Task: estimate the r2SCAN result for LaPt$_2$ZnGa$_2$ (P$\bar{3}$m1, trigonal).
Answer: plasma frequency 5.22 eV, rms Fermi velocity 6.20 ×10⁵ m/s, resistivity times mean free path 12.7 ×10⁻¹⁶ Ω m², lowest plasma frequency 2.35 eV, highest plasma frequency 6.17 eV and resistivity times mean free path along best axis 9.48 ×10⁻¹⁶ Ω m²

Q: What does r2SCAN give for La6Zn2N (P21/c)?
A: The plasma frequency is 1.39 eV, the rms Fermi velocity is 1.73 ×10⁵ m/s, the resistivity times mean free path is 47.8 ×10⁻¹⁶ Ω m², the lowest plasma frequency is 1.21 eV, the highest plasma frequency is 1.58 eV and the resistivity times mean free path along best axis is 39.7 ×10⁻¹⁶ Ω m².

Task: estimate the r²SCAN+rVV10 result for BaPdNpTe$_3$ (P2$_1$/m, monoclinic).
Answer: plasma frequency 1.40 eV, rms Fermi velocity 2.86 ×10⁵ m/s, resistivity times mean free path 76.0 ×10⁻¹⁶ Ω m², lowest plasma frequency 0.40 eV, highest plasma frequency 2.31 eV and resistivity times mean free path along best axis 28.6 ×10⁻¹⁶ Ω m²

Task: estimate the r2SCAN result for Ag7ScF12 (R-3).
Answer: plasma frequency 0.64 eV, rms Fermi velocity 1.10 ×10⁵ m/s, resistivity times mean free path 147 ×10⁻¹⁶ Ω m², lowest plasma frequency 0.23 eV, highest plasma frequency 0.77 eV and resistivity times mean free path along best axis 104 ×10⁻¹⁶ Ω m²

Q: What does r2SCAN give for SrAuGe3 (I4mm)?
A: The plasma frequency is 5.03 eV, the rms Fermi velocity is 9.10 ×10⁵ m/s, the resistivity times mean free path is 19.6 ×10⁻¹⁶ Ω m², the lowest plasma frequency is 2.45 eV, the highest plasma frequency is 5.91 eV and the resistivity times mean free path along best axis is 14.7 ×10⁻¹⁶ Ω m².

Q: What does r2SCAN give for SrMgIrZn (R3m, rhombohedral)?
A: The plasma frequency is 3.81 eV, the rms Fermi velocity is 5.31 ×10⁵ m/s, the resistivity times mean free path is 20.2 ×10⁻¹⁶ Ω m², the lowest plasma frequency is 2.78 eV, the highest plasma frequency is 4.23 eV and the resistivity times mean free path along best axis is 17.6 ×10⁻¹⁶ Ω m².

Task: estimate the r²SCAN+rVV10 result for Ag$_3$ZrBr$_8$ (R$\bar{3}$m, rhombohedral).
Answer: plasma frequency 1.01 eV, rms Fermi velocity 1.53 ×10⁵ m/s, resistivity times mean free path 79.5 ×10⁻¹⁶ Ω m², lowest plasma frequency 0.71 eV, highest plasma frequency 1.13 eV and resistivity times mean free path along best axis 64.1 ×10⁻¹⁶ Ω m²

Task: estimate the r2SCAN result for Gd$_2$Ni$_7$ (R$\bar{3}$m, rhombohedral).
Answer: plasma frequency 2.77 eV, rms Fermi velocity 2.29 ×10⁵ m/s, resistivity times mean free path 17.0 ×10⁻¹⁶ Ω m², lowest plasma frequency 2.26 eV, highest plasma frequency 2.99 eV and resistivity times mean free path along best axis 15.1 ×10⁻¹⁶ Ω m²

Task: estimate the r2SCAN result for La$_2$HgGe$_2$ (P4/mbm, tetragonal).
Answer: plasma frequency 2.72 eV, rms Fermi velocity 3.82 ×10⁵ m/s, resistivity times mean free path 27.0 ×10⁻¹⁶ Ω m², lowest plasma frequency 2.70 eV, highest plasma frequency 2.75 eV and resistivity times mean free path along best axis 24.9 ×10⁻¹⁶ Ω m²

Task: estimate the r2SCAN result for ScNiSn (P-62m).
Answer: plasma frequency 3.02 eV, rms Fermi velocity 4.72 ×10⁵ m/s, resistivity times mean free path 27.1 ×10⁻¹⁶ Ω m², lowest plasma frequency 0.98 eV, highest plasma frequency 5.04 eV and resistivity times mean free path along best axis 10.1 ×10⁻¹⁶ Ω m²

Q: What does r2SCAN give for Sm$_4$Co$_3$Ga$_{16}$ (P4/mmm, tetragonal)?
A: The plasma frequency is 2.75 eV, the rms Fermi velocity is 5.69 ×10⁵ m/s, the resistivity times mean free path is 39.2 ×10⁻¹⁶ Ω m², the lowest plasma frequency is 1.54 eV, the highest plasma frequency is 3.19 eV and the resistivity times mean free path along best axis is 30.0 ×10⁻¹⁶ Ω m².

Q: What does r2SCAN give for pyrite CuS$_2$?
A: The plasma frequency is 4.38 eV, the rms Fermi velocity is 4.94 ×10⁵ m/s and the resistivity times mean free path is 12.9 ×10⁻¹⁶ Ω m².